Computed values

According to LAK ΔSCF on r²SCAN geometries, In-Ga-Zn oxide (amorphous, 5:1:6 metal atomic ratio) (non-defective) (remark: such values missed their lab check; a learned potential made the glass) has a change in the average O 1s minus Ga 2p core-level binding-energy separation with respect to crystalline β-Ga2O3, mean over 7 quenched samples of -0.44 eV, a change in the average O 1s minus Ga 2p core-level binding-energy separation with respect to crystalline β-Ga2O3, lowest value among 7 quenched samples of -0.55 eV, a shift of the mean BE(O 1s) − BE(Ga 2p) versus crystalline β-Ga2O3, maximum over 7 quenched samples of -0.24 eV, a 1σ spread of the change in the mean binding energy difference (O 1s − Ga 2p) across 7 quenched samples of 0.1 eV, a shift in mean E_B(O 1s) − E_B(In 3d) with respect to crystalline In2O3, mean over 7 quenched samples of -0.04 eV and a lowest value over 7 quenched samples of the change in the mean O 1s less In 3d binding-energy difference relative to crystalline In2O3 of -0.10 eV.
At the HSE06 ΔSCF on r²SCAN geometries level, amorphous Ga-Zn-O with Ga:Zn = 1:5 (defect-free quenched configuration #5) (remark: such values missed their lab check; a learned potential made the glass) shows a Δ(ΔBE) vs. crystalline β-Ga2O3 (mean O 1s BE minus mean Ga 2p BE) of -0.18 eV and a mean O 1s − Zn 2p core-level binding energy difference minus that of crystalline ZnO of -0.23 eV.
At the LAK ΔSCF on r²SCAN geometries level, amorphous Ga-Zn-O with Ga:Zn = 2:1 (non-defective) (remark: such values missed their lab check; a learned potential made the glass) shows a change in the average O 1s minus Ga 2p core-level binding-energy separation with respect to crystalline β-Ga2O3, mean over 8 quenched samples of -0.06 eV, a change in the average O 1s minus Ga 2p core-level binding-energy separation with respect to crystalline β-Ga2O3, lowest value among 8 quenched samples of -0.14 eV, a shift of the mean BE(O 1s) − BE(Ga 2p) versus crystalline β-Ga2O3, maximum over 8 quenched samples of -0.01 eV, a 1σ spread of the change in the mean binding energy difference (O 1s − Ga 2p) across 8 quenched samples of 0.04 eV, a shift in mean E_B(O 1s) − E_B(Zn 2p) with respect to crystalline ZnO, mean over 8 quenched samples of -0.02 eV and a lowest value over 8 quenched samples of the change in the mean O 1s less Zn 2p binding-energy difference relative to crystalline ZnO of -0.12 eV.